Sr3PbTe4 (P4/mmm), (110) surface, 16.4 Å film by r2SCAN+rVV10 => surface formation energy 0.41 J m-2
Ti4CoRu5Ir2Al4 (Imm2), middle pair by HSE => electronic density of states near the Fermi level (within about 0.4 eV) 0.146 states/eV per atom
intermetallic MgPt5Ag2(100) slab (I4/mmm, no. 139), 9.8 Å film by HSE (remark: doubtful: it includes the strain energy of another functional's geometry) => surface formation energy 1.58 J m-2
intermetallic Ta8Mo(101) slab (I4/mmm, no. 139), 12.3 Å film by r2SCAN+rVV10+SOC (remark: doubtful: it includes the strain energy of another functional's geometry) => surface formation energy 3.22 J m-2
Zr2TeSe3 (Cm, no. 8) by r²SCAN => electronic density of states near the Fermi level (within about 0.4 eV) 0.302 states/eV per atom, Hill-averaged shear modulus GH 21.27 GPa, Hill Young's modulus EH 54.68 GPa, highest zone-center phonon frequency of the computed cell 242.2 cm^-1, E_mix (ref. ZrTe2 and ZrSe2, both C2/m) 54.46 meV/atom, Poisson's ratio νH in the Hill approximation 0.285
Al2S2Se (I41md) by mBJ => theoretical widest band gap in the vicinity of the Fermi level 3.830 eV, theoretical energy gap between occupied and unoccupied states 3.830 eV
SrIrGe2 (C2/c), Na substituting for Sr, 1 in 8 by r²SCAN => lattice parameter a 4.516 Å, b-axis length 17.41 Å, cell length c 4.298 Å, mean dopant-site bond length (CN = 15) 3.357 Å, ΔV_atom/V_atom -0.819 %
Hf2NbC3 (hafnium niobium carbide) (I4/mmm, no. 139) by PET-OMAD-S (machine-learned potential) => bulk elastic modulus 247 GPa